Simulation summary

Crystal; System; Theory; Remark; Result
amorphous InGaZnO4 (cooled at 3 K/ps); O atom (bonded to 2 In and 2 Zn at 1.97 to 2.22 Å), defect-free, quenched sample 1; r2SCAN with semicore states; "such values missed their lab check; a learned potential made the glass"; ¹⁷O C_Q 3.88 MHz
methylated amorphous SiO2 (a model of SiOCH), with 2.8 Si-CH3 and 1.4 OH per nm²; reaction O-H* + MoCl5 → O-MoCl4* + HCl, 1.45 nm² cell, gas at 10 Pa; transition-state theory on optB88-vdW//r2SCAN+rVV10; "r2SCAN+rVV10 missed its lab check on sticking probabilities; one patch of a glass that a learned potential made; the slab may have a lower form"; "log10 of the net turnover frequency in s⁻¹ at 150 °C, neglecting competing reactions 2.5; log10 of the net turnover frequency in s⁻¹ at 250 °C, neglecting competing reactions 1.8; log10 of the net turnover frequency in s⁻¹ at 350 °C, neglecting competing reactions 1.4; log10 of the net turnover frequency in s⁻¹ at 450 °C, neglecting competing reactions 1.0"